Task: estimate the r2SCAN+rVV10 result for a-Hf₀.₇₇Sr₀.₂₃Ox (remark: a learned potential made the glass).
Answer: gravimetric density 8.107 g/cm3, Young's modulus of elasticity 113 GPa, mean cation coordination number 6.37, avg. bond length 2.219 angstrom and ΔE_form -3.65 eV per atom

Task: estimate the DFT-r2SCAN result for Co₀.₃₉Fe₀.₂₆B₀.₂₅Cr₀.₁ amorphous alloy (remark: a learned potential made the glass).
Answer: gravimetric density 7.577 g/cm3, ⟨CN⟩ 12.0, avg. bond length 2.419 angstrom and ΔE_form 0.0399 eV per atom

Q: What does r2SCAN with HSE06's shift give for amorphous Si–C–H (35 at.% Si, 42 at.% C and 23 at.% H, ρ = 2.383 g/cm³) (remark: a learned potential made the glass; this method failed a lab check: refractive index)?
A: The real part of the refractive index at 633 nm is 2.470.

Q: What does DFT-r2SCAN give for a-Pb₀.₄₉Te₀.₅₁O₁.₅₁ (remark: a learned potential made the glass)?
A: The static relative permittivity εr is 22.3.